With ωB97M-V//r2SCAN+rVV10, we obtain for the reaction SiH2I2 → SiH2I* + I* (opening one of the surface's Si-Si bonds) on silicon (100) surface, 2×1 dimer reconstruction, with one hydrogen atom on each dimer atom (1.18 nm² surface unit cell) (remark: r2SCAN+rVV10 missed its lab check on barriers) an Ea from the adsorbed state of 2.08 eV and a transition-state level, with the zero of energy at the separated reactants of 1.57 eV.

Calculations on an O atom (bonded to 1 In, 1 Ga and 1 Zn; 2.49 Å from the defect) at an O vacancy holding one H (charge +1; as H on metal; the missing O was bonded to 2 In, 1 Ga and 1 Zn; nearest metals Zn at 2.1 Å, Ga at 2.2 Å, In at 2.6 Å, In at 2.7 Å and Ga at 3.3 Å) in InGaZnO4 (amorphous, low density, 4.75 g/cm³) with r²SCAN (remark: not checked against measurements; a learned potential made the glass; without the cell's charged background, about 0.2 eV higher per unit of positive charge; with the core hole its sign may differ) yield an O 1s binding energy shift in the initial-state approximation, relative to the O mean in the pristine film of -0.25 eV and an O 1s binding energy shift without final-state effects, relative to the same atom in the absence of the defect of 0.33 eV.

With r2SCAN ΔSCF on r2SCAN+rVV10 geometries, we obtain for a surface Cu atom (bonded to 9 Cu, and to Zr of the adsorbate; 0.3 Å below the adsorbate-free surface's top heavy atom) beside intact adsorbed ZrBr4 on clean Cu(111) (coverage 1.14 × 10¹⁴ cm⁻²) (remark: its lab check passed, but had no case like this) a Cu 2p3/2 BE (vs. EF, one-point calibration to experiment) of 933.35 eV, a Cu 2p3/2 binding energy shift relative to the substrate peak of 0.54 eV, a Cu 2p3/2 initial-state shift vs. the substrate line of 0.85 eV and a Cu 2p3/2 final-state shift vs. the substrate line of -0.31 eV.

With r2SCAN+rVV10//rev-vdW-DF2, we obtain for cyclo[CH2CH2CHCHCH]/C54-TiSi2(111), Si-terminated (remark: the same calculation in rev-vdW-DF2 missed its lab check) an E_form using CH4 gas and H2 gas as references of 5.31 eV.